PET-OMat-S (machine-learned potential) predicts that cubic CoMn2Ge (#216) has a longitudinal sound velocity v_l (polycrystalline) of 6.390 km s⁻¹, a S-wave velocity of the polycrystalline material of 3.257 km s⁻¹ and a θ_D from elastic constants of 477.9 K.
DD-RSH-CAM predicts that SrSc2HfO6 (R-3) has a computed direct gap E_g,dir of 7.677 eV.
r2SCAN+D3(BJ) predicts that trigonal TaZrHfSe6 (#156) ((0001) biaxial strain, ε = +0.5%) has a mean density of states in a window of roughly ±0.2 eV centred on E_F of 0.308 states/eV per atom, a ΔE vs. the undeformed cell of 0.543 meV/atom and a direction-averaged in-plane stress σ_ip (positive for tension) of 0.739 GPa.
MACE-MPA-0 (machine-learned potential) predicts that orthorhombic CrTiHf2N4 (#74) (ordered Imma structure with 46% unlike-atom pairs) has an average volume per atom of 10 Å3/atom.
DFT (PBEsol) gives monoclinic ordered Ga0.25In0.75P0.75As0.25 (#6) an average volume per atom of 25 Å3/atom.
r2SCAN meta-GGA gives orthorhombic NiRu5W2 (#38) a G_Hill of 167.0 GPa, a Hill-averaged Young's modulus of 427.6 GPa, a VRH Poisson's ratio of 0.280, a longitudinal sound velocity v_l (polycrystalline) of 6.216 km s⁻¹, a S-wave velocity of the polycrystalline material of 3.437 km s⁻¹ and a θ_D from elastic constants of 476.7 K.
MACE-MPA-0 (machine-learned potential) gives hexagonal Sn4C2AsSe (#187) (remark: without LO-TO splitting) an ω_max(Γ) of 204 cm⁻¹.
PET-MAD-S 1.6 (machine-learned potential) gives monoclinic ordered ZnSn0.75Si0.25P2 (#5) ((001) biaxial strain, ε = +1.2%) a ΔE vs. the undeformed cell of 2.908 meV/atom and a direction-averaged in-plane stress σ_ip (positive for tension) of 1.763 GPa.
HSE06 hybrid DFT gives hexagonal FeNaH3 (#194) (UUDD spin arrangement) a magnetic moment of 0.0 Bohr magnetons per atom.
MACE-MPA-0 (machine-learned potential) gives hexagonal In3PtPd2Zr3 (#189) a min. optical phonon freq. at Γ (imag. as negative) of 67.13 cm⁻¹.
revPBE0 gives C3H5AuClN (P21/m) a computed direct gap E_g,dir of 5.801 eV.
HSE06 hybrid DFT gives tetragonal AgAuZr (#107) an average volume per atom of 19 Å3/atom.
WC gives zinc-blende Si0.5Ge0.5 (+2% uniaxial strain parallel to [001]) a hole effective mass (harmonic mean over directions) of 0.138 m_e.
DFT (PBEsol) gives tetragonal Ir4MnCe2As3 (#115) (remark: not the ground state) a calculated density of 12.72 g/cm^3, a ⟨d_NN⟩ of 2.570 Å, a cell length a of 4.105 Å, a c lattice constant of 10.29 Å and a mean Ce-site bond distance (CN = 16) of 3.215 Å.
DFT (PBEsol) gives ZrTi2N3 (I4/mmm) (-0.75% uniaxial strain along [110]) a mean density of states in a window of roughly ±0.2 eV centred on E_F of 0.382 states/eV per atom, a ΔE vs. the undeformed cell of 0.987 meV/atom and a stress along the uniaxial loading direction (positive for tension) of -4.104 GPa.
r2SCAN meta-GGA predicts that CdMnSe2 (R3m) (remark: not the ground state) has a hole effective mass (harmonic mean over directions) of 0.253 m_e and a largest atomic spin magnetic moment of 4.455 μB.